First-principles data

With DFT (r2SCAN), we obtain for Sr2La2O5 (Cmce) (remark: doubtful) a hole mass (harmonic mean over directions) of 1.568 m_e.
Calculations on a neutral vacancy on the Nb sublattice (V_Nb) (site 4 of 5) in TaNb₁₄Sn (P4/mmm, #123) (pure-element reservoirs, 32-atom supercell) with DFT (PBEsol) yield a defect formation energy of 2.46 eV.
With r²SCAN+rVV10, we obtain for Zr at the Pb position (Zr_Pb) in α-plumbous oxide (P4/nmm, #129) (site fraction 1/16) a lattice constant a of 3.988 Å, a lattice constant c of 4.914 Å, a mean distance from the doped site to its 4 nearest neighbours of 2.046 Å and a change in volume per atom of -1.449 %.
With MACE-MPA-0 (machine-learned potential), we obtain for TaTiWMo₅ (P4₂/mmc, #131) an energy of formation of -0.13 eV/atom.
Calculations on ZrAu (P4/nmm, #129) with r²SCAN+SOC yield a density of states within about 0.4 eV of the Fermi level of 0.517 states/eV per atom.
With DFT (PBEsol), we obtain for NaLi₂Sc₆Nb₃N₁₂ (Fmm2, #42) a mean electron mass of 0.50 m_e.
With r²SCAN+D3(BJ), we obtain for tellurobismuthite (dibismuth tritelluride) a hole mass (harmonic mean over directions) of 0.165 m_e. Measurements on Bi2Te3 (R-3m) find a hole mass of 0.2 m_e (300 K).
With DFT (r2SCAN), we obtain for Mo substituting for Nb (site 1 of 2) in ZrNb2WN4 (P3m1) (1 in 8) a lattice constant a of 2.966 Å, a lattice constant c of 11.31 Å, a mean distance from the doped site to its 6 nearest neighbours of 2.180 Å and a change in volume per atom of -0.352 %.
With PBE0, we obtain for Sb at the Se position (Sb_Se) (next to 1 Si and 1 Sn) in SnGe₂SiSe₈ (P2, #3) (site fraction 1/16) a calculated widest gap near the Fermi level of 1.913 eV, a calculated gap between filled and empty levels of 1.913 eV, a net spin moment of the cell of 1 μB and a largest spin moment on one atom of 0.354 μB.
With PET-OMat-S (machine-learned potential), we obtain for BaMg2AuZn (I4mm) an elastic constant C44 of 19.88 GPa, a Poisson's ratio (Hill average) of 0.348, a longitudinal speed of sound in a polycrystal of 3.120 km/s, a transverse speed of sound in a polycrystal of 1.508 km/s and an elastic Debye temperature of 170.1 K.
Calculations on a (1 0 0) slab of Cs₂PbCl₂Br₂ (I4/mmm, #139) (slab thickness = 8.4 Å) with hybrid DFT (HSE06) yield a calculated band gap of 3.61 eV.
Calculations on vanadium at the Sc position in thortveitite-type scandium pyrosilicate (site fraction 1/8) with DFT (r2SCAN) yield a net spin moment of the cell of 2 μB and a largest spin moment on one atom of 1.685 μB.
Calculations on a (1 0 0) slab of BaBiS₂F (P4/nmm, #129) (slab thickness = 10.5 Å) with DFT (PBEsol) yield an ionization energy of 4.53 eV.
With hybrid DFT (HSE06), we obtain for a neutral Na interstitial in NaInSb (P1) (36-atom cell) a calculated widest gap near the Fermi level of 0.211 eV and a calculated gap between filled and empty levels of 0.000 eV.
Calculations on a (0001) film of Cu₃Si (tricopper silicide) (≈8 Å thick, Cu → Au substitution at the outermost Cu sites) with DFT (r2SCAN) (remark: doubtful) yield a work function of 5.02 eV.
Calculations on Au at the Fe position (Au_Fe) in Cs₄FeO₃ (P1̄, #2) (site fraction 1/4) with hybrid DFT (HSE06) yield a lattice constant a of 7.380 Å, a lattice constant b of 7.136 Å, a lattice constant c of 10.18 Å, a mean distance from the doped site to its 3 nearest neighbours of 2.457 Å and a change in volume per atom of 5.022 %.
Calculations on the (010) surface of GdTaO4 (P2/c) (10.9 Å film) with DFT (r2SCAN) (remark: doubtful: it includes the strain energy of another functional's geometry) yield a surface energy of 0.79 J/m2.
With hybrid DFT (HSE06), we obtain for CaYSeS (R3m, #160) a density of states within about 0.2 eV of the Fermi level of 0.308 states/eV per atom and a mean Fermi velocity of 7.017 10⁵ m/s.
With LAK, we obtain for Ni₃CuAl₂ (P4/mmm, #123) a density of states within about 0.4 eV of the Fermi level of 0.467 states/eV per atom.
Calculations on a (1 0 0) slab of Hf₂Nb₃TiC₆ (C2/m, #12) (slab thickness = 4.8 Å) with DFT (r2SCAN) yield a mean distance to the nearest neighbour of 2.174 Å, a distance between the film's outermost nuclei of 3.117 Å and a shortest distance between two atoms of 2.137 Å.
Calculations on a (0 1 0) slab of RuRhTe₄ (P2₁/c, #14) (slab thickness = 12.8 Å) with DFT (LDA) yield a work function of 4.77 eV.
With HISS, we obtain for FeCo₃ (R3̄m, #166) a calculated band gap of 0.00 eV.
With HSEsol, we obtain for Co at the Pt position (Co_Pt) in L12 CrPt₃ (Pm3̄m, #221) (site fraction 1/24) a largest spin moment on one atom of 3.428 μB.
Calculations on a (1 0 0) slab of Pt₂Sn (I4/mmm, #139) (slab thickness = 3.9 Å) with r²SCAN+SOC yield a calculated band gap of 0.00 eV.
Calculations on YCuP (P6̄m2, #187) with hybrid DFT (HSE06) (remark: doubtful: it includes the strain energy of another functional's geometry) yield an energy of formation of -1.14 eV/atom.
Calculations on a neutral vacancy on the Pd sublattice (V_Pd) in Ti₂MoPd (Fm3̄m, #225) (pure-element reservoirs, 32-atom supercell) with r²SCAN+SOC yield a defect formation energy of 3.58 eV.
Calculations on Ca₂SiTe₃Se (Amm2, #38) with DFT (PBEsol) yield a density of 4.298 g/cm³, a mean distance to the nearest neighbour of 2.746 Å, a lattice constant a of 3.974 Å, a lattice constant b of 11.81 Å, a lattice constant c of 9.381 Å and a mean distance from Se to its nearest neighbour of 2.627 Å.
Calculations on K₂PdTe₂ (Cmc2₁, #36) with DFT (PBEsol) yield an energy of formation of -0.77 eV/atom.
With DFT (PBEsol), we obtain for a neutral vacancy on the S sublattice (V_S) (site 1 of 2) in a sheet of Mo₃S₂Se₄ (supercell size: 27 atoms) (remark: doubtful) an electron affinity of 4.25 eV.
With DFT (r2SCAN), we obtain for a neutral vacancy on the N sublattice (V_N) in Sc₂InN (Cmcm, #63) (supercell size: 32 atoms) a density of states within about 0.4 eV of the Fermi level of 0.581 states/eV per atom.
Calculations on a neutral H vacancy in Cs2NaMnH6 (P-3m1) (30-atom cell, from the pure elements) with GAM (remark: doubtful) yield a defect formation energy of -0.19 eV.
Calculations on P at the N position (P_N) in Mg₂SnSiN₄ (I4̄2m, #121) (dopant: P, 12.5%) with DFT (r2SCAN) yield a calculated widest gap near the Fermi level of 0.750 eV and a calculated gap between filled and empty levels of 0.750 eV.